Calculated properties

Formula, System, Functional, Remark, Result
fluorinated wurtzite ZnO(10-10) with 11.9 F/nm², "ligand transfer F* + CCl4 → Cl* + CFCl3, which hands Cl to a top Zn atom (originally bonded to 4 F and 1 O), 1.34 nm² surface cell", transition-state theory on rev-vdW-DF2//r²SCAN+rVV10, "r2SCAN+rVV10 missed its lab check on barriers; a higher saddle may lie on the way; the surface is metastable, as it has a lower form", "log10 of the rate of crossing the barrier in s⁻¹ (from the gas at 1 Torr, per free site, 150 °C) -1.8; log10 of the rate of crossing the barrier in s⁻¹ (from the gas at 1 Torr, per free site, 250 °C) -1.1; log10 of the rate of crossing the barrier in s⁻¹ (from the gas at 1 Torr, per free site, 350 °C) -0.6; log10 of the rate constant of crossing the barrier in s⁻¹ (from the adsorbed state, 150 °C) 5.5; log10 of the rate constant of crossing the barrier in s⁻¹ (from the adsorbed state, 250 °C) 6.8; log10 of the rate constant of crossing the barrier in s⁻¹ (from the adsorbed state, 350 °C) 7.7"
cyclo[C(C(CH)(CH3))CHCHC(CH3)CHCH]* + O* → cyclo[C(C(C)(CH3))CHCHC(CH3)CHCH]* + OH* on Ru(0001), -, harmonic transition-state theory on optB88-vdW//rev-vdW-DF2, the same calculation in rev-vdW-DF2 missed its lab check on barriers, "log10 of the forward rate constant in s⁻¹ (200 °C, per site at unit coverages) -1.9; log10 of the forward rate constant in s⁻¹ (300 °C, per site at unit coverages) 0.8; log10 of the forward rate constant in s⁻¹ (400 °C, per site at unit coverages) 2.7; log10 of the backward rate constant in s⁻¹ (300 °C, per site at unit coverages) 4.7"
HfO2, "recoiling O atom, monoclinic baddeleyite structure, axes a < b < c, β = 99°, bonded to 4 Hf, 192-atom cell at 0 K, kicked about 3° off [010], 48° from pointing at a bonded neighbour, on a line that passes 0.4 Å from the O atom 2.7 Å ahead, one trajectory after a recoil of 24.8 eV", r²SCAN molecular dynamics, "may be off, as a trajectory didn't conserve energy well", distance of the struck atom from its site (at 313.19 fs) 0.08 Å; distance of the struck atom from its site (at 470.68 fs) 0.16 Å; distance of the struck atom from its site (at 703.18 fs) 0.19 Å
p(2×2) asymmetric-dimer reconstruction of clean Si(100), "surface Si atom (bonded to 3 Si, and to O of the adsorbate; 0.3 Å below the adsorbate-free surface's top heavy atom) beside the adsorbed product of the step MoO2Cl2 → MoO2Cl* + Cl*, areal coverage of 0.85 per square nanometer", r²SCAN ΔSCF on r²SCAN+rVV10 geometries, "its lab check passed, but had no case like this; the product may have lower forms", initial-state part of the Si 2p3/2 shift (relative to the substrate's own line) 0.60 eV
perovskite SrTiO3:Si (1 Si_Ti per 8 f.u.), "R-3 phase, no external stress", DD-PBE0 on r²SCAN+rVV10 geometries, not checked against measurements, calculated band gap 3.3 eV
pristine (100) surface of TiN, "reaction Ru(EtCp)2 → C14H17Ru* + H* (by C-H scission, on the surface's metal atoms; Ru(EtCp)2 = bis(ethylcyclopentadienyl)ruthenium) at a full inhibitor layer of trimethoxy(propyl)silane (bound by Si(nPr)(OMe)3 → SiC5H13O2* + CH3O*; 1.7 per nm²), less one molecule per cell,, supercell area 1.78 nm², p_gas = 10 Pa", transition-state theory on optB88-vdW//r²SCAN+rVV10, "not checked against measurements; a higher saddle may lie on the way; assumes that the H is carried off; from a constrained structure, not a true saddle; its electronic state is in doubt; other bonds change too; with estimated vibrations", "log10 of the net rate per site in s⁻¹, ignoring competing reactions (150 °C) -1.2; log10 of the net rate per site in s⁻¹, ignoring competing reactions (250 °C) -1.2; log10 of the net rate per site in s⁻¹, ignoring competing reactions (350 °C) -1.2"
aqueous cleavage of the Si-O bond of SiF2-O in the ring SiF2O(SiH2O)2 (a cluster model of strained SiO2) by acid hydrolysis with H3O⁺, "explicit solvation by 3 further H2O, 1 mol dm⁻³ etchant, associative mechanism as an alternative to the lowest route found", ωB97M-V/SMD//B3LYP-D4, "this method missed its lab check; probably too high, as the hydronium must stay beside the bond", Gibbs energy barrier at 25 °C (largest rise from the reactants or any minimum reached first) 81.8 kJ/mol
clean Mo(110) surface, "N atom (in C2H6N; bonded to 2 C, and to 2 Mo of the surface) of the adsorbed product of the step Ti(NMe2)4 → Ti(NMe2)3* + NMe2*, areal coverage of 0.89 per square nanometer", PBEsol ΔSCF on r²SCAN+rVV10 geometries, "its lab check passed, but had no case like this; the product may have lower forms", "core-level N 1s binding energy (from the Fermi level, calibrated to one measured line) 398.68 eV"
RuAl(110) with 1.0 F per nm² on its terrace, "etch step *AlF + *F → AlF2(g) (the Al is an adatom, and takes F from the terrace), 1.00 nm² surface cell", r²SCAN+rVV10, not checked against measurements; r2SCAN+rVV10's magnetism here may be an artefact, activation barrier 0.09 eV; reverse barrier (from the adsorbed products) 0.43 eV
interstitial H in non-crystalline Ga-Zn oxide of metal ratio Ga:Zn = 1:2, "sample #1 (156 atoms), Fermi level at the CBM, relative to ½H2", HISS, a learned potential made the glass; not checked against measurements, "formation energy at the most stable site (charge +1) 0.01 eV; formation energy at the most stable site (charge -1, counting only the hydride at -1) -0.32 eV; formation energy at the most stable site (charge -1, as a hydroxyl beside two trapped electrons) -0.12 eV"
the aqueous half-reaction [Cu(OH)(H2O)5]⁺ + H⁺ + e⁻ ⇌ [Cu(H2O)4]⁺ + 2 H2O, -, PBE0-D3(BJ)/SMD//B3LYP-D4 with 12 explicit outer waters, the method's mean absolute error on like measurements is 0.19 V, standard reduction potential vs SHE 0.55 V
gas-phase dissociative electron attachment e⁻ + AsH2(NEtMe) → AsH2⁻ + NEtMe, -, B2GP-PLYP-D3(BJ)//ωB97X-D3(BJ), not checked against measurements, thermochemical threshold energy at 0 K 1.11 eV